| compound | space group | theory | remark | result |
|---|---|---|---|---|
| KMg2FeAlSi3O12 | P1 | r²SCAN+U | - | zz component of the Al electric-field-gradient tensor in its principal axis system 0.99 ×10²¹ V/m²; EFG asymmetry (Al) 0.43; magnitude of the Al quadrupole coupling constant 3.50 MHz; position of the highest-frequency peak in the aluminum NQR spectrum 1.02 MHz |
| AuNbF10 | P-1 | HSE06 | - | calculated E_gap 3.94 eV |
| Y3Fe7Cu2 | R-3m | r²SCAN + SOC | - | orbital moment per Cu atom (M ∥ c) 0.010 Bohr magnetons; orbital magnetic moment of copper with spins along the a axis 0.011 Bohr magnetons |
| Pb2InI5 | I4/mcm | r²SCAN+rVV10 | - | formation energy from the elements -0.66 eV/atom |
| MgAuZn2 | Pmmn | r2SCAN | - | spectral reflectance R(λ) at 450 nm 73 %; spectral reflectance R(λ) at 550 nm 67 %; spectral reflectance R(λ) at 633 nm 64 %; spectral reflectance R(λ) at 650 nm 63 % |
| MoNi2Pt9 | P4/mmm | r2SCAN | - | NN Ni–Pt separation 2.70 Å; closest Pt–Pt contact distance 2.74 Å; NN Mo–Pt separation 2.75 Å |
| Sc3ZrSn2 | Cmmm | r2SCAN | - | per-atom electron population of the occupied Sc(3d) states 1.8; band center ε_3d − E_F of occupied Sc states -1.47 eV; per-atom electron population of the occupied Zr(4d) states 3.2; band center ε_4d − E_F of occupied Zr states -1.28 eV; per-atom electron population of the occupied Sn(5s) states 1.4; band center ε_5s − E_F of occupied Sn states -7.73 eV |
| Y2CuAg | P4/mmm | r2SCAN | - | partial DOS of Y 4d states at E_F per eV and Y atom 0.74; partial DOS of Cu 3d states at E_F per eV and Cu atom 0.10; partial DOS of Ag 4d states at E_F per eV and Ag atom 0.047 |
| RhPt9Al2 | P4/mmm | r2SCAN | - | partial DOS of Rh 4d states at E_F per eV and Rh atom 1.99; partial DOS of Pt 5d states at E_F per eV and Pt atom 0.92; partial DOS of Al 3p states at E_F per eV and Al atom 0.12 |
| WFe4Al5 | P4/mmm | r2SCAN | - | spectral extent of optical hyperbolicity 0.00 eV; average interband dielectric loss factor ε″ over the 800–2500 nm band 46 |
| VMo6 | R-3m | r2SCAN | - | zz component of the V electric-field-gradient tensor in its principal axis system 0.02 ×10²¹ V/m² |
| CsK(NO3)2 | C2/c | r2SCAN | - | magnitude of the K quadrupole coupling constant 1.18 MHz; position of the highest-frequency peak in the potassium NQR spectrum 0.625 MHz; zz component of the N electric-field-gradient tensor in its principal axis system -0.162 ×10²¹ V/m²; EFG asymmetry (N) 0.32; magnitude of the N quadrupole coupling constant 0.080 MHz; position of the highest-frequency peak in the nitrogen NQR spectrum 0.067 MHz |
| Zr4CuN2 | Cmcm | r2SCAN | metallic, and in good metals electrons carry most of the heat | bulk/shear modulus ratio 1.74; longitudinal wave speed c_L 6.70 km s⁻¹; transverse speed of sound 3.83 km s⁻¹; v_m 4.25 km s⁻¹; Debye characteristic temperature 510 K; lower limit of lattice thermal conductivity 1.3 W/(m·K) |
| Zr4N3 | I4/mmm | r2SCAN | - | ε″ (interband, 3 eV) 8.7; ε″ (interband, 5 eV) 6.4 |
| Pd2InGa | P63/mmc | r2SCAN | - | partial DOS of Pd 4d states at E_F per eV and Pd atom 0.15; partial DOS of In 5s states at E_F per eV and In atom 0.036; partial DOS of In 5p states at E_F per eV and In atom 0.28; partial DOS of Ga 4s states at E_F per eV and Ga atom 0.060; partial DOS of Ga 4p states at E_F per eV and Ga atom 0.27 |
| Ca3Ta2O8 | I41/a | r2SCAN | - | average Bader charge of Ca 1.60 e; average Bader charge of Ta 2.98 e; average Bader charge of O -1.34 e |
| ZnMn2F6 | P42/mnm | r²SCAN+U | - | Bader volume averaged over Zn sites 8.7 Å³; Bader volume averaged over Mn sites 10.1 Å³; Bader volume averaged over F sites 14.1 Å³ |
| Cs2CaCd2Se4 | C2/m | HSE06 | - | calculated minimum direct energy gap 2.52 eV; calculated band gap with SOC 2.44 eV |
| YIr2Sn2 | P4/nmm | r2SCAN | - | per-atom electron population of the occupied Sn(5p) states 2.7; band center ε_5p − E_F of occupied Sn states -3.77 eV |
| PuS2O9 | P-1 | HSE06 | - | calculated E_gap 3.38 eV |
| Ti6Rh5Au | Immm | r2SCAN | - | mass density 9.20 g/cm3 |
| Ba2Pd4SnSb3 | P-4m2 | r2SCAN | - | CIELAB lightness 74; redness (a*) 8; b* 29; chroma in the CIE L*a*b* colour space 30 |
| Tl2PbCl8 | C2/m | r²SCAN+rVV10 | - | average electron effective mass 0.67 m_e |
| Mg6Ga5Sn | Immm | r2SCAN | - | partial DOS of Ga 4s states at E_F per eV and Ga atom 0.088; partial DOS of Ga 4p states at E_F per eV and Ga atom 0.39; partial DOS of Sn 5s states at E_F per eV and Sn atom 0.071; partial DOS of Sn 5p states at E_F per eV and Sn atom 0.39 |